I-WCu$_{2}$S$_{4}$ (No. 121) by r2SCAN+rVV10 -> atomic volume 21.0 Å³ per atom
K$_{3}$TmP$_{2}$O$_{8}$ (No. 11) by r²SCAN -> atomic volume 13.6 Å³ per atom
Be$_{2}$MnNb (No. 166) by r²SCAN -> total magnetic moment per atom 0.00 μB/atom
SrSn2As2 (R-3m), start: HSE06 by G0W0@HSE06 with spin-orbit coupling -> energy margin of the class assignment at the G0W0 level 0.06 eV, signed inversion gap at the G0W0 level (negative when bands are inverted) 0.06 eV, persistent inversion energy in the single-shot GW approximation 0.06 eV